transition-state theory on r2SCAN+rVV10 predicts that the reaction HfCl4 → HfCl3* + Cl* at a full inhibitor layer of hexafluoroacetylacetone (enol) (bound by Hhfac → C5HO2F6* + ½ H2; 2.7 per nm²) on bare (111) face of copper (1.48 nm² slab cell, gas phase at 10 Pa) (remark: not checked against measurements; from a constrained structure, not a true saddle; the inhibitors move aside, over an unknown barrier; the top may be a constrained point on the way into the layer; with estimated vibrations) has a log₁₀ of the Arrhenius prefactor for the surface reaction starting from the adsorbed state, in s⁻¹, at 250 °C of 13.1 and a lg(k/s⁻¹) for the reaction starting from the adsorbed state, 250 °C of 7.0. transition-state theory on r2SCAN+rVV10 predicts that the reaction O-H* + Hf(MeCp)2Me2 → O-Hf(MeCp)Me2* + MeCpH (Hf(MeCp)2Me2 = dimethylbis(methylcyclopentadienyl)hafnium) at a full inhibitor layer of acetylacetone (enol) (bound by Hacac + OH* → C5H7O2* + H2O; 3.3 per nm²) on a-HfO2 slab with 6.7 surface OH per nm² (1.19 nm² slab cell, gas phase at 10 Pa) (remark: not checked against measurements; from a constrained structure, not a true saddle; one patch of a glass that a learned potential made; with estimated vibrations) has a log₁₀ of the Arrhenius prefactor for the surface reaction starting from the adsorbed state, in s⁻¹, at 250 °C of 11.9 and a lg(k/s⁻¹) for the reaction starting from the adsorbed state, 250 °C of -33.9. transition-state theory on r2SCAN+rVV10 gives the reaction [C5H14NSi]* + AlEt3 → Et* + [C5H14NSi]AlEt2* (AlEt3 = triethylaluminium) at a full inhibitor layer of (dimethylamino)trimethylsilane (bound by SiMe3(NMe2) → SiC5H14N* + ½ H2; 2.0 per nm²) on bare (110) face of tungsten (1.48 nm² slab cell, gas phase at 10 Pa) (remark: not checked against measurements; with estimated vibrations) a log₁₀ of the Arrhenius prefactor for the surface reaction starting from the adsorbed state, in s⁻¹, at 250 °C of 10.1 and a lg(k/s⁻¹) for the reaction starting from the adsorbed state, 250 °C of -8.2. transition-state theory on r2SCAN+rVV10 predicts that the reaction MoO2(acac)* + H2 → MoHO(OH)(acac)* on amorphous MoO3 with 4.1 OH per nm² (a model of molybdenum's native oxide), carrying the product of O-H* + MoO2(acac)2 → O-MoO2(acac)* + Hacac (1.46 nm² slab cell, gas phase at 10 Pa) (remark: not checked against measurements; a structure isn't fully relaxed; one patch of a glass that a learned potential made; the precursor's own reaction is doubtful; with estimated vibrations) has a log₁₀ of the Arrhenius prefactor for the surface reaction starting from the adsorbed state, in s⁻¹, at 250 °C of 11.3 and a lg(k/s⁻¹) for the reaction starting from the adsorbed state, 250 °C of -6.1.